Simulation summary

compound  case  theory  lower end of the Cu–Cu bond-length range [Å]  maximum bond distance r_max(Cu–Cu) [Å]  shortest Cu–C_ads bond distance [Å]  Cu-C bond length to adsorbate (max) [Å]
bare Cu(100)  surface Cu atom (bonded to 8 Cu, and to 2 C of the adsorbate; level with the adsorbate-free surface's top heavy atom; one of 2 alike) beside intact adsorbed aniline, coverage 0.99 per nm²  r2SCAN+rVV10  2.45  2.67  2.24  2.44